Calculated properties

- MnTiBr6 in R-3: r2SCAN (remark: doubtful) electron effective mass 1.37 m_e
- BaSr2MgTe4 in Imma, no. 74: PBEsol electron effective mass 0.17 m_e
- moganite (silica) in C2/c, no. 15: PBEsol electron effective mass 0.50 m_e [experiment: SiO2 (amorphous): electron mass = 0.5 m_e (film, tunnelling effective mass, thermally grown thin oxide, Fowler-Nordheim tunnelling)]
- C6N6O3 in P21, no. 4, at 4 GPa: r²SCAN+D3(BJ) electron effective mass 2.13 m_e